Calculated properties

Within r²SCAN+rVV10, pyrite-type NiSe2 in Pa-3 is found to have a net magnetization of 0.00 μ_B/atom.
Within r²SCAN, triclinic RuSbTc5 in P-1 is found to have a net magnetization of 0.00 μ_B/atom.
Within r²SCAN, Cr5ZnN2 in C2/m is found to have a net magnetization of 0.00 μ_B/atom.
tetragonal N2O7Ru in P4bm was studied in r²SCAN+rVV10, where its net magnetization equals 0.00 μ_B/atom.